{"compound": "monolayer PdSe2 on 1T-TaS2", "method": "r2SCAN+rVV10 with HSE06 band edges", "remark": "this method failed a lab check: a barrier's change between two contacts, against spectra", "electron injection barrier [eV]": 1.44, "hole injection barrier [eV]": 0.801}
{"compound": "amorphous Al0.5Si0.5O1.27N0.32 on GaN", "method": "r2SCAN with hybrid band edges", "remark": "a learned potential made the glass", "valence band discontinuity (barrier for holes) [eV]": 0.653}
{"compound": "Bi12GeO20(100) deposited on cubic GaN(100)", "method": "r2SCAN+rVV10", "separation work [J/m^2]": 2.93, "shortest film–substrate distance [Å]": 1.84, "interface dipole [eV]": -4.00}
{"compound": "RbDyO2(10-11) deposited on Ga2Te5(101)", "method": "r2SCAN+rVV10", "separation work [J/m^2]": 1.11, "shortest film–substrate distance [Å]": 1.84, "interface dipole [eV]": -3.34}